Computed values

[PBE] Al5CuMoW (P4/mmm), neutral Mo-on-Cu antisite defect (MoCu), 32 atoms per supercell, pure elements as reference: ΔEf = 1.25 eV
[PBE] trigonal Te (P3121), (0001) surface, 13.9 Å film: E_surf = 0.47 J/m2
[MACE-MPA-0 (machine-learned potential)] Cu4AgNi (Cm): formation energy per atom = 0.09 eV per atom
[LDA] TiBr3Cl (C2): mean atomic volume = 25.9 Å³/atom
[PBE] Pd (Fm-3m), neutral C interstitial, 27-atom cell: maximum displacement of a host atom from its unrelaxed position = 0.047 Å
[PBE+D3(BJ)] Hf3S5Se (Cm), ultrathin sheet, 1 monolayer: average nearest-neighbor distance = 2.553 Å, thickness between the outermost atoms = 3.108 Å, lattice parameter along the a axis = 3.639 Å, unit-cell edge length b = 18.88 Å
[PBEsol] defect stannite zinc thiogallate, (101) surface, 18.6 Å thin film: calculated band-gap energy = 1.78 eV
[LDA] CuAl, (100) slab, about 11 Å thick, with tin in place of the outermost aluminum: vacuum work function = 4.36 eV
[PBE+D3(BJ)] SnHfS4 (C2/m): electronic density of states near the Fermi level (within about 0.4 eV) = 0.098 states/eV per atom
[PBE+D3(BJ)] orthorhombic zinc silicon nitride, (010) surface, 15.8 Å thin film: calculated band-gap energy = 2.67 eV
[HSE06+D3(BJ)] GaInSb2 (P3m1), (11-20) surface, 6.8 Å thin film: electron affinity = 4.19 eV
[LDA] HfZrTi2O8 (C222) (remark: doubtful: it includes the strain energy of another functional's geometry): enthalpy of mixing ΔH_mix from the I-4m2 end members ZrTiO4 and HfTiO4 = 0.746 meV atom⁻¹
[PBEsol] AgLiPtH2 (C2/c): mean atomic volume = 10.7 Å³/atom
[HSE06@PBE] GeSiO4 (C222_1), (110) surface, 15.2 Å thin film: electron affinity = 3.84 eV
[PBE] AlGaInAs3 (Imm2), (010) surface, 6.2 Å thin film: E_surf = 0.60 J/m2
[r2SCAN] SnGeO4 (Pnc2), neutral Ge-on-Sn antisite, 24-atom cell, from the pure elements (remark: doubtful): ΔEf = 0.37 eV